Calculations on calcium- and tin-codoped wurtzite AlN, with 16.7% and 16.7% of cation sites occupied, respectively (zero pressure, one Al32Ca8Sn8N48 SQS) with r²SCAN (remark: the same calculation in r2SCAN+rVV10 missed its lab check) yield a high-frequency dielectric constant perpendicular to the c axis of 4.93 and an ε∞,∥ of 5.10.
With GGA-PBEsol, we obtain for the fcc Au(111) / fcc Ir(111) interface (from bottom to top, interface supercell of 12:13 surface cells, strain no more than 1.5%, close-packed rows 16° off those of the crystal before) (remark: the same calculation in r2SCAN missed its lab check; an idealized interface) a work of adhesion between the lower Au and the upper Ir of 2.67 J/m^2.
Calculations on rutile TiO2 with 4 La for Ti and 2 O vacancies in 8 formula units (lowest arrangement found, stress-free, space group Cc, the ideal rutile cell's axes a ≤ b, single domain at 0 K and fixed strain) with DFT-LDA (remark: the same calculation in r2SCAN+rVV10 missed its lab check; the rutile cell is probably only metastable; the rutile cell is partly reconstructed; undoped rutile TiO2 comes out much too soft) yield a mean static relative permittivity of 21.8, a static relative permittivity along the a axis of 21.0, a total (electronic + ionic) dielectric constant along b of 21.0 and a static εr along c of 23.6.
With r²SCAN, we obtain for a vacancy of O next to a vacancy of O in alpha-Al2O3 (R-3c) (charge -2, atom: Al with 3 O at 1.92 to 2.16 Å and 1 Al at 2.40 Å, 1.3 Å from the defect) (remark: leaves out electrons in basins with no nucleus) an Al Bader charge q (ground state) of 1.95 e and a change in Al Bader charge relative to the perfect crystal of -0.56 e.
With r2SCAN + spin-orbit coupling, we obtain for AuGa2 (Fm-3m) (remark: not checked against measurements) an electron-phonon interaction constant lambda of 0.558, an electron–phonon transport coupling parameter of 0.522 and an Allen-Dynes logarithmic average phonon frequency of 9.26 meV. As measured, AuGa2 (Fm-3m) has an electron–phonon coupling constant of 0.442 (fluorite, single crystal, by McMillan's formula, from measured Tc, assuming mu* = 0.1).
Calculations on the gas-phase reaction Ga(iPrCp)3 → Ga(iPrCp)2 + iPrCp with PBE0-D3(BJ) yield a closest Ga···C distance to the leaving ligand in the undissociated reactant of 2.014 Å, a r_max(Ga–C), leaving ligand, reactant of 3.357 Å, an overall Wiberg-Mayer bond order between the leaving ligand and the rest of the complex of 0.91, a relaxed force constant of the cleaved bond, before cleavage of 172 N/m, a net charge on the dissociating ligand in the undissociated reactant from Bader analysis of -0.44 e and a De to unrelaxed fragments of 317 kJ mol⁻¹.
Calculations on a substitutional vanadium impurity at the Mg site in periclase (MgO) (charge state 0, 3 unpaired spins) with GGA-PBEsol yield a radial distance R of the 6 nearest O atoms from V of 2.13 Å and a spring constant along the V–O axis for each of the 6 nearest O atoms of 4.3 eV/Å².
With RPBE-D3//r2SCAN+rVV10, we obtain for CF4 adsorbate on Si(110) with a complete Si–H termination layer (associative (non-dissociative) adsorption at 0.80 nm⁻²) (remark: not checked against measurements) an adsorption energy E_ads (negative = exothermic) of -0.09 eV.
Calculations on the surface reaction Ti(NH3)I(ads) → Ti(NH2)(HI)(ads) on TiN(100) with N/Ti termination with harmonic transition-state theory on optB88-vdW//rev-vdW-DF2 (remark: the same calculation in rev-vdW-DF2 missed its lab check on barriers; the barrier may be too low, as DFT didn't follow the whole path) yield a log10(kf/s⁻¹) at 200 °C of -8.4, a log10(kf/s⁻¹) at 300 °C of -4.5, a log10(kf/s⁻¹) at 400 °C of -1.8 and a log10(k_−1/s⁻¹), reverse step, T = 300 °C of 5.0.
Calculations on the reactant complex of the gas-phase abstraction Ir(acac)(CO)2 + CH3 → Ir(CH3C(O)CHC(CH2)O)(CO)2 + CH4 (doublet; acac: acetylacetonate) with r2SCAN-D4//ωB97X-D3(BJ) (remark: not checked against measurements) yield an enthalpy minus the summed enthalpies of the isolated reactants, all at 298 K of -4.1 kJ mol⁻¹.
Calculations on the elementary reaction chain-C6* → CCCCC* + C* over Ir(111) (chain-C6: a chain of bare carbon atoms) with harmonic transition-state theory on r2SCAN+rVV10//rev-vdW-DF2 (remark: the same calculation in rev-vdW-DF2 missed its lab check on barriers) yield a log10(kf/s⁻¹) at 200 °C of -1.5, a log10(kf/s⁻¹) at 300 °C of 1.1, a log10(kf/s⁻¹) at 400 °C of 2.9 and a lg(k_rev/s⁻¹) at 300 °C, site-normalised, unit coverages of -0.8.
With PBE0-D3(BJ)//ωB97X-D3(BJ), we obtain for the reactant complex of the gas-phase ligand exchange Al(CH3)2Cl + SiH3N(CH3)2 → Al(N(CH3)2)(CH3)2 + SiH3Cl (singlet) (remark: not checked against measurements) an enthalpy minus the summed enthalpies of the isolated reactants, all at 298 K of -109.0 kJ mol⁻¹.
With HSE, we obtain for Cu on Zn's site in wurtzite ZnO (P63mc) (charge +1, spin 1, about C1 symmetry, nucleus: O with 1 Cu at 1.88 Å and 3 Zn at 2.00 to 2.05 Å, 1.88 Å from the atom with the most spin) an isotropic part of the ¹⁷O hyperfine tensor of -17.4 MHz, an axial component of the ¹⁷O hyperfine tensor, (A∥ − A_iso)/2 of -14.1 MHz, a ¹⁷O CQ of -3.40 MHz, an EFG asymmetry parameter η of 0.17, a net unpaired spin inside the atomic Voronoi polyhedron of 0.207 electrons and a site-projected net spin of s character (PAW sphere) of 0.006 electrons.
Calculations on an O vacancy near the interface of Al2O3 on GaN(0001) (3.2 Å into the amorphous Al2O3 from interface 2, the N face, (000-1), of GaN against Al2O3, at a site bonded to 3 Al) with TASK (remark: one site in one model; the glass itself may hold the carrier; includes a wider rearrangement of the stack; not converged with the cell's size; a lower structure may be missing; the same calculation in HSE06 missed its lab check) yield an ε(+2/+1) − E_VBM, GaN of 2.34 eV.
Calculations on wurtzite GaN with Sc on 16.7% of the cation sites ((0001) film at -2% biaxial strain, one quasi-random Ga40Sc8N48 cell) with r2SCAN+rVV10 yield a volume per cation site of 22.94 Å^3, a c/a axial ratio of 1.663, a ū (cell-averaged internal parameter) of 0.3738 and an average in-plane stress (positive = tensile, negative = compressive) of -8.0 GPa.
Calculations on the gas-phase reaction Y(iBu)3 → YH(iBu)2 + Me2C=CH2 with ωB97M(2)//PBE0-D3(BJ) (remark: not checked against measurements; the saddle lies below the separated products) yield a ΔH^‡(298 K), single step of 64.6 kJ mol⁻¹.
Calculations on a pair of neutral Ga and Tl atoms in vacuum (collision: head-on, energy: CM frame, electronic state: lowest found) with scalar-relativistic LDA (remark: not checked against measurements) yield a r_min(E = 300 eV) of 0.921 Å, a r_min(E = 1000 eV) of 0.679 Å and a r_min(E = 3000 eV) of 0.501 Å.
With PBEsol ΔSCF on HSE06 geometries, we obtain for an O atom (bonded to 1 Al at 1.84 Å and 2 Hf at 2.08 to 2.12 Å; 2.8 Å from the defect's centre; 1.7 Å into the amorphous HfO2 from the interface) at an O vacancy (charge +1; spin moment 1 μB; 3.1 Å into the amorphous HfO2 from the interface) in a stack of a-HfO2-coated a-Al2O3 (remark: atoms' shifts narrowly missed their lab check; one small model of the interface) an O 1s initial-state shift with respect to the average binding energy in the interior of the amorphous HfO2 without the defect of 0.44 eV and a final-state relaxation component of the oxygen 1s photoemission shift from the average line inside the amorphous HfO2 before the defect is introduced of 0.24 eV.
Calculations on a substitutional Ag impurity at the Si site (AgSi) in MoSi2 (I4/mmm) with PBEsol on r2SCAN geometries (remark: not checked against measurements; may not be converged with the cell's size) yield a solution energy of Ag relative to bulk Ag and bulk Si of 2.87 eV.
Calculations on a substitutional As impurity at the Si site paired with a substitutional Ge impurity at the Si site (AsSi–GeSi) in α-quartz SiO2 (charge 0, spin 1/2, about C1 symmetry, nucleus: O with 1 Si at 1.63 Å and 1 As at 1.73 Å, 1.73 Å from the atom with the most spin) with r2SCAN on HSE06 geometries (remark: this charge is never the stable one) yield a ¹⁷O CQ of -7.59 MHz and a net unpaired spin inside the atomic Voronoi polyhedron of 0.028 electrons.
With r2SCAN + defect scattering theory, we obtain for interstitial P (P_i) in Rh (Fm-3m) a dρ_0/dc (c → 0) of 3.58 μΩ cm per at.%.
With a collision-limit estimate on ωB97M(2)//PBE0-D3(BJ), we obtain for the gas-phase reaction CoCl2(thf) → CoCl2 + THF (thf: tetrahydrofuran) (remark: not checked against measurements) a maximum possible log10 k∞ at 200 °C, k∞ in s⁻¹ of 7.1, a maximum possible log10 k∞ at 300 °C, k∞ in s⁻¹ of 8.8 and a maximum possible log10 k∞ at 400 °C, k∞ in s⁻¹ of 10.1.
Calculations on the reaction Zn-O + H2O → Zn-OH + H-O of one molecule with one Zn-O bond in a-InGaZnO4 (attack on Zn in one ZnO4 unit, breaking a representative 1.98 Å bond to O with 3 Zn and 1 In neighbors at 86°, 109° and 114° to that bond) with PBE0-D3(BJ) on r2SCAN+rVV10 geometries (remark: a learned potential made the glass; the molecule falls apart with no barrier) yield a calculated band gap Eg of the simulation cell (Γ point, product) of 3.14 eV.
With LC-ωPBE-D3(BJ)/SMD//B3LYP-D4, we obtain for the aqueous Al(OH)2(H2O)-NHAl(OH)2(H2O) + H2PO4⁻ reaction (Al–N cleavage, AlN cluster model) (3 additional explicit H₂O, etchant at 1 mol L⁻¹, path starting with binding of the new group at the metal center) (remark: this method missed its lab check; the metal has fewer neighbors than in many solids, so may react far more easily than its film; the metal may hold too few waters; ωB97M-V's barriers on metals are below measured ones; forms with a further bridge, which can be much lower, were left out) a Gibbs free energy barrier at 25 °C (largest rise from the reactants or any preceding minimum) of 49.4 kJ mol⁻¹ and a log₁₀(k_TST/s⁻¹) per bond (25 °C, [etchant] = 1 M) of 4.1.